Calculated properties

Task: estimate the DFT-r2SCAN result for sodium on the magnesium site in Mg2ZrO4 in I41/amd (1 of 8 replaced).
Answer: unit-cell edge length a 6.152 angstrom, lattice parameter c 8.676 angstrom, average distance from the dopant site to its 6 nearest neighbors 2.271 angstrom and relative change in volume per atom 2.050 %

Q: What does DFT-r2SCAN give for magnesium on the titanium site in baddeleyite-type titanium dioxide in P21/c (1 of 8 replaced)?
A: The unit-cell edge length a is 4.855 angstrom, the b is 4.852 angstrom, the lattice parameter c is 5.046 angstrom, the average distance from the dopant site to its 7 nearest neighbors is 2.113 angstrom and the relative change in volume per atom is 0.965 %.

Task: estimate the DFT-r2SCAN result for lead on the tantalum site in M'-yttrium tantalate (1 of 4 replaced).
Answer: unit-cell edge length a 5.166 angstrom, b 5.464 angstrom, lattice parameter c 5.337 angstrom, average distance from the dopant site to its 6 nearest neighbors 2.188 angstrom and relative change in volume per atom 1.891 %

Task: estimate the DFT-r2SCAN result for silicon on the antimony site (site 3 of 3) in GaBPSb in Cm (1 of 6 replaced).
Answer: unit-cell edge length a 19.46 angstrom, b 3.668 angstrom, lattice parameter c 6.572 angstrom, average distance from the dopant site to its 3 nearest neighbors 2.094 angstrom and relative change in volume per atom -3.209 %